Calculated properties

r2SCAN+rVV10 predicts that Cs₂TiVCl₆ [P3̄m1] (remark: the magnetic order is undecided) has a max. atomic moment of 2.34 Bohr magnetons, a magnetization of 0.00 T and a lowest energy among non-FM spin configurations, referenced to FM of -143 meV per magnetic atom.